## Ta<sub>5</sub>N<sub>6</sub> [No. 193], fluorine interstitial, most stable site, F next to 6 N and 2 Ta
r2SCAN results
remark: the real crystal is probably full of vacancies, unlike this ideal one
F Bader charge: -0.74 e
V<sub>Bader</sub>(F): 8.8 Å3

## α-cristobalite SiO<sub>2</sub>(101) surface with 4.9 single silanol groups per nm², band of the Si-O stretch of OH bonded to Si (mixed with the bend of OH bonded to Si; motion of the slab's own bonds; the highest in wavenumber of 3 such; one mode per cell) at the reacting site after the step O-HfBr3* + H → O-HfBr2* + HBr (earlier: HfBr4 binds at O-H and loses Br as HBr), 1.6 nm² cell
rev-vdW-DF2 results
remark: not checked against measurements; the product may have lower forms
IR intensity per cell with the field normal to the surface: 2.4 km/mol

## bond scission in CH<sub>3</sub>NH* yielding CH<sub>3</sub>N* + H* on Si-terminated HfSi(210) (axes chosen so that b < c < a)
harmonic transition-state theory on rev-vdW-DF2 results
remark: this method missed its lab check on barriers
base-10 logarithm of the forward reaction rate constant in s⁻¹ at 200 °C: 6.6
base-10 logarithm of the forward reaction rate constant in s⁻¹ at 300 °C: 7.8
base-10 logarithm of the forward reaction rate constant in s⁻¹ at 400 °C: 8.6
lg(k<sub>rev</sub>/s⁻¹) at 300 °C, site-normalised, unit coverages: 0.8

## the reaction N2H4* → NH2NH* + H* on Ru(0001) precovered with 5.9 CH3 per nm², 1.02 nm² cell
optB88-vdW//rev-vdW-DF2 results
remark: the same calculation in rev-vdW-DF2 missed its lab check on clean surfaces' barriers; any barrier to entering the layer is left out
apparent activation barrier, referenced to the gas-phase reactant: -0.51 eV

## pristine α-Al<sub>2</sub>O<sub>3</sub>(1-102), ordered monolayer of the alcohol C4H10O (R-OH → RO* + H*, R = butyl, H* on a surface anion), 4.11 molecules per nm², 1 per cell
rev-vdW-DF2 results
remark: this kind of calculation missed its lab check
coating thickness t (highest atom of the surface before coating to highest atom of the monolayer, H ignored): 5.1 angstrom

## single Fe adatom at a close-packed step of V(110)
RPBE results
remark: the same calculation in r2SCAN+rVV10 missed its lab check on barriers; the adatom is metastable, as it's lower once it enters or rearranges the surface; functionals disagree on its spin
diffusion barrier for hopping along the lower step edge: 0.270 eV
interlayer hopping barrier E<sub>a</sub>, upper step edge → lower terrace: 1.162 eV
step-edge exchange barrier for downward transport, referenced to the adatom at the upper edge: 0.200 eV

## β-Si3N4(0001) with 6.0 Si-H and 6.0 NH per nm², etch step (*N)2(*NH)SiH + HF(g) + NH3(g) → (*N)2SiHF···*NH2 + NH3(g) (HF adding across the Si-N back bond (to *NH), with NH3 as the proton's relay), 1.50 nm² cell
HSE06-D3(BJ)//r²SCAN+rVV10 results
theoretical HOMO–LUMO gap of the thin slab before the step, including surface states: 4.92 eV
E<sub>HOMO</sub> (slab, before reaction, vs. vacuum): -5.74 eV
vacuum-referenced lowest unoccupied eigenvalue of the slab prior to the step: -0.82 eV
theoretical electronic gap of the thin slab model at the TS geometry, counting surface states: 4.89 eV
theoretical gap between the highest occupied and lowest unoccupied levels of the thin slab, surface states included, after the step and loss of any gaseous product: 4.98 eV
E<sub>HOMO</sub> − E<sub>vac</sub> of the slab (after the step, any gaseous product desorbed): -6.05 eV

## amorphous In-Ga oxide (In:Ga = 3:1), In atom (bonded to 6 O; 3.27 Å from the defect) at an O vacancy holding two H (charge +2; as one H on metal and a hydroxyl; the missing O was bonded to 2 In and 2 Ga; nearest metals Ga at 1.8 Å, In at 2.4 Å, Ga at 2.4 Å, In at 2.4 Å and Ga at 3.4 Å)
r2SCAN results
remark: such values missed their lab check, which had only other elements; a learned potential made the glass
¹¹⁵In nuclear quadrupole coupling constant (C_Q): 261 MHz
EFG asymmetry parameter η: 0.40